First-principles data

## β-Si3N4 (P63/m), P on Si's site, net spin 0 μB at charge -1 and 1 μB at charge -2
r2SCAN + one-dimensional multiphonon theory with HSE06 coupling results
remark: it has rearranged away from the named sites; one charge is never the lowest (negative U); other routes probably dominate; such values missed their lab check badly, and real capture can be far faster
direct multiphonon-emission cross section for valence-band hole capture at 300 K, q = -2: 3e-24 cm²

## Si-doped tetragonal ZrO2 (P42/nmc) with 6.25% of the cation sites substituted, Zr30Si2O64 SQS supercell, one configuration, matched to the polar phase's (001) plane at 0% biaxial strain, own lowest-energy orientation
DFT (r2SCAN) results
remark: the same calculation in r2SCAN+rVV10 missed its lab check; the tetragonal cell is distorted, and is tetragonal only on average
ΔE relative to the m-phase film: -12.8 meV per formula unit

## the gas-phase dissociative ionization e⁻ + LaH(vinyl)2 → LaH(vinyl)⁺ + C2H3 + 2 e⁻
r2SCAN-D4//ωB97X-D3(BJ) results
remark: not checked against measurements
reaction threshold energy from thermochemistry at 0 K: 8.36 eV

## halfway point of the 1/2[1-11](110) slip path in a random bcc Mo0.75Ti0.25 alloy, no solute redistribution
DFT (r2SCAN) results
remark: not checked against measurements
GSF energy: 1315 mJ/m²

## BaGe2Li2Mg2 (R-3m), at the r2SCAN equilibrium geometry
PBEsol + Boltzmann transport with a constant mean free path results
remark: the same calculation in r2SCAN missed its lab check
ordinary Hall coefficient for B ∥ a and ω_cτ ≪ 1 at 295 K (R_H < 0 for electrons): -30.6 ×10⁻¹⁰ m³/C
low-field ordinary Hall coefficient R_H at 295 K for B ∥ c: 23.8 ×10⁻¹⁰ m³/C
ordinary Hall effect (OHE) coefficient averaged over orientations at 295 K (weak field, negative for electrons): -12.5 ×10⁻¹⁰ m³/C

## gaseous tBuSH⁺, doublet, cation of: tert-butanethiol
ωB97X-D3(BJ) results
lowest net Hirshfeld charge on any CH3 fragment: 0.12 e
Hirshfeld charge of the most positive CH3 group: 0.13 e
Hirshfeld charge q of the C atom without C–H bonds: 0.01 e
Hirshfeld group charge of SH: 0.61 e
lowest Hirshfeld spin population among the CH3 groups: 0.00
highest integrated spin density on one CH3 moiety (Hirshfeld partitioning): 0.05

## conversion of adsorbed MoO2F2 and adsorbed zinc into adsorbed MoO2F and adsorbed ZnF on Mo(110)
harmonic transition-state theory on r2SCAN+rVV10//rev-vdW-DF2 results
remark: the same calculation in rev-vdW-DF2 missed its lab check on barriers; the saddle is only one stage's, and another may be higher; a lower path, on which other bonds change too, may exist; the barrier may be too low, as DFT didn't follow the whole path; DFT didn't follow the whole path
log₁₀(k_1/s⁻¹), forward step, per site with θ = 1 for each adsorbed reactant, T = 200 °C: 4.6
log₁₀(k_1/s⁻¹), forward step, per site with θ = 1 for each adsorbed reactant, T = 300 °C: 6.2
log₁₀(k_1/s⁻¹), forward step, per site with θ = 1 for each adsorbed reactant, T = 400 °C: 7.4
lg(k_rev/s⁻¹) at 300 °C, site-normalised, unit coverages: 5.4

## interstitial nitrogen just below the aluminum-terminated (100) surface of RuAl, least tightly bound of 4 adsorbed N per cell (5.6 per nm²), incorporated at its most favorable site 2.15 to 4.3 Å into the slab, with the others kept on the surface
RPBE on rescaled rev-vdW-DF2 geometries results
remark: the same calculation in rev-vdW-DF2 missed its lab check on pure metals
energy referenced to nitrogen adsorbed on the surface: 1.21 eV

## amorphous In-Ga-Zn-O (In:Ga:Zn = 2:3:1), In atom (bonded to 5 O and 1 H; to 6 O without the defect; 1.97 Å from the defect) at an O vacancy holding two H (charge +2; as one H on metal and a hydroxyl; the missing O was bonded to 1 In and 2 Ga; nearest metals Ga at 2.0 Å, In at 2.0 Å, Ga at 2.5 Å, Zn at 3.5 Å and Ga at 3.5 Å)
LAK on r2SCAN geometries results
remark: such values missed their lab check, which had only other elements; a learned potential made the glass
¹¹⁵In quadrupole coupling C_Q (eQV_zz/h): 207 MHz

## orthorhombic (Pca2_1) ZrO2(001) ferroelectric capacitor with N-terminated WN(0001) electrodes at zero bias, monodomain ferroelectric 8 cation layers thick, NiAs-phase WN strained to be commensurate with it, sharp interfaces, zero of polarization at cubic fluorite
PBEsol in Quantum ESPRESSO on r2SCAN+rVV10 geometries results
remark: the same calculation in HSE06 missed its lab check; the electrode is strained by up to 6.8%; an electrode reconstructed
electron Schottky barrier height with polarization pointing away from the interface: 1.04 eV
electron barrier Φ_e at the interface with positive bound polarization charge: 2.60 eV
Schottky barrier for holes Φ_Bp (P away from the contact): 2.84 eV
hole Schottky barrier height with polarization pointing toward the interface: 1.28 eV

## wurtzite AlN, Co(Al) defect, neutral charge state, spin moment 4 μ_B, orientationally averaged
HSE06 (partly with r2SCAN force constants) + T-matrix and Boltzmann transport results
remark: the same calculation in r2SCAN missed its lab check; leaves out scattering by the defect's spin or reorientation
defect density threshold for 10% suppression of κ_ph at T = 300 K: 6e+18 per cm³
defect density threshold for 50% suppression of κ_ph at T = 300 K: 1.1e+20 per cm³

## the gas-phase reaction BH2(iBu) → BH + isobutane
CCSD(T)//PBE0-D3(BJ) results
remark: not checked against measurements
ΔH_rxn at 298 K: 334.0 kJ/mol